Simulation summary

| Crystal | Case | Functional | Remark | Quadrupole coupling eQVzz/h of ⁶³Cu [MHz] |
|---|---|---|---|---|
| baddeleyite-type HfO2 | Cu in an interstitial position paired with a Mg-on-Hf substitution, charge 0, spin 1/2, about C1 symmetry, nucleus: Cu with 4 O at 1.90 to 1.95 Å, 1 Mg at 2.46 Å and 1 Hf at 2.65 Å, part of the defect and with the most spin | r2SCAN on HSE06 geometries | not checked against measurements | 23.8 |